Calculated properties

DFT-PBEsol gives a two-dimensional (2D) nanosheet of Sn2Ge2S4TeSe3 (remark: doubtful) a vacuum work function of 5.61 eV.

DFT-r2SCAN predicts that a two-dimensional (2D) nanosheet of MoReSe4 (+1% in-plane biaxial strain) has a vacuum work function of 4.39 eV.

DFT-PBE gives a two-dimensional (2D) nanosheet of SnSTe (in the MoSTe lattice) (remark: doubtful) a vacuum work function of 5.47 eV.

DFT-PBEsol predicts that a sheet of VS2 has a vacuum work function of 5.99 eV.

DFT-PBEsol gives a two-dimensional (2D) nanosheet of SnHfS2Se2 (remark: doubtful) a vacuum work function of 6.00 eV.

revPBE predicts that a two-dimensional (2D) nanosheet of MoTe2 (+3% in-plane biaxial strain) has a vacuum work function of 4.57 eV.

DFT-PBE predicts that a two-dimensional (2D) nanosheet of AgGaSeTe (in the InGaSeTe lattice) (remark: doubtful) has a vacuum work function of 4.79 eV.

DFT (LDA) predicts that a sheet of HfTiSe4 (remark: doubtful) has a vacuum work function of 5.57 eV.

DFT-PBE predicts that a two-dimensional (2D) nanosheet of SnSeTe has a vacuum work function of 5.40 eV.

DFT-PBEsol predicts that a sheet of HfNbS4 (+1% biaxial strain in its plane) has a vacuum work function of 5.54 eV.

DFT-PBE predicts that a two-dimensional (2D) nanosheet of Ge2PbC3 (+1.2% in-plane biaxial strain) (remark: doubtful) has a vacuum work function of 3.94 eV.

DFT-PBEsol gives a sheet of PdTa2S3Se3 (remark: doubtful) a vacuum work function of 5.47 eV.

RPBE predicts that a two-dimensional (2D) nanosheet of HfSnSe2Te2 (-1.5% in-plane biaxial strain) (remark: doubtful) has a vacuum work function of 5.16 eV.

DFT-PBEsol gives a sheet of HfSnS2Te2 (-3% uniaxial strain in its plane, at right angles to a shortest lattice vector) (remark: doubtful) a vacuum work function of 5.29 eV.

DFT-PBEsol gives a sheet of Hf3TaSe8 a vacuum work function of 4.99 eV.

optB88-vdW predicts that a two-dimensional (2D) nanosheet of AlPSe2Te2 (remark: doubtful) has a vacuum work function of 5.33 eV.

DFT (LDA) gives a sheet of FeS (+1.5% uniaxial strain in its plane, at right angles to a shortest lattice vector, other dimensions held) a vacuum work function of 5.08 eV.

DFT-PBEsol predicts that a two-dimensional (2D) nanosheet of HfTiSe3Te (remark: doubtful) has a vacuum work function of 5.05 eV.

DFT (LDA) gives a two-dimensional (2D) nanosheet of Cr3Te4 a vacuum work function of 5.13 eV.

DFT-r2SCAN predicts that a sheet of TiSSe (-1.2% uniaxial strain in its plane, at right angles to a shortest lattice vector) has a vacuum work function of 5.59 eV.

DFT-r2SCAN gives a two-dimensional (2D) nanosheet of GaSb (in the AlSb lattice) a vacuum work function of 4.43 eV.

DFT (LDA) gives a two-dimensional (2D) nanosheet of MnZrPTe2 (remark: doubtful) a vacuum work function of 4.74 eV.

DFT-PBEsol gives a sheet of NiSb2Te4 (+1% biaxial strain in its plane) a vacuum work function of 4.36 eV.

DFT-PBEsol gives a sheet of MoTaS2Te2 (remark: doubtful) a vacuum work function of 4.87 eV.

DFT-PBEsol predicts that a sheet of TaWSe4 has a vacuum work function of 5.35 eV.

DFT-PBE gives a two-dimensional (2D) nanosheet of Cd2AsBr (+1.6% in-plane uniaxial strain perpendicular to the shortest lattice vector) a vacuum work function of 4.55 eV.

DFT-r2SCAN predicts that a two-dimensional (2D) nanosheet of HfTiSe2Te2 (-2% in-plane biaxial strain) (remark: doubtful) has a vacuum work function of 5.00 eV.

DFT-PBE gives a two-dimensional (2D) nanosheet of NbW3S8 (-1.2% uniaxial strain along the shortest lattice vector) a vacuum work function of 5.72 eV.

PBEsol+SOC predicts that a sheet of InNbS3 (+0.75% biaxial strain in its plane) (remark: doubtful) has a vacuum work function of 4.31 eV.

DFT-PBEsol gives a sheet of TaNI a vacuum work function of 3.79 eV.

WC gives a sheet of TiSe2 (remark: doubtful) a vacuum work function of 5.45 eV.

DFT-PBEsol gives a sheet of Sn2S3Se (on the lattice of Mo2S3Se) (remark: doubtful) a vacuum work function of 5.28 eV.